Computed values

α-cristobalite SiO2(101) with 2.4 OSiMe3 and 2.4 OH per nm², etch step (*O)Si(CH3)3 + FNO(g) → (*O)SiF(CH3)2 + CH3(NO)(g) (FNO replacing CH3), 1.63 nm² cell | RPBE//r2SCAN+rVV10 (remark: not checked against measurements; a structure isn't fully relaxed) | E(adsorbed products) − E(separated reactants): -1.58 eV
Ta₂O₅ glass, one N2 molecule | rev-vdW-DF2 on r2SCAN+rVV10 geometries (remark: not checked against measurements; a learned potential made the glass) | median over 5 cells of the minimum solution energy (relative to the free gas, negative if bound): 0.24 eV
wurtzite Al₀.₇₅Sc₀.₂₅N:O with 6.25% anion-site substitution and 2.08% of cation sites vacant for charge compensation, (0001) film, biaxial strain ε = 0%, one Al₃₅Sc₁₂N₄₅O₃ quasirandom cell, no domain walls | PBEsol (remark: the same calculation in r2SCAN+rVV10 missed its lab check) | d33,eff of a clamped film along the film normal: 9.46 pm/V
MoF₆(ads) → MoF₅(ads) + F(ads) on Mo(110) at a F precoverage of 10.7 nm⁻², simulation cell of 1.12 nm² in the surface plane | r2SCAN+rVV10//rev-vdW-DF2 (remark: the same calculation in rev-vdW-DF2 missed its lab check on clean surfaces' barriers; the layer rearranges into a higher form than its reference, and a lower one may exist; the layer has a lower arrangement that the search missed; DFT didn't follow the whole path) | activation barrier relative to the adsorbed reactant: 0.18 eV